Simulation summary

Formula  Symmetry  Theory  Cell volume per atom [Å^3/atom]
tetragonal PdCuO2  P4_2/mmc  r2SCAN+U+rVV10  11.6
monoclinic IrY2Se5  Cm  r2SCAN+rVV10  25.2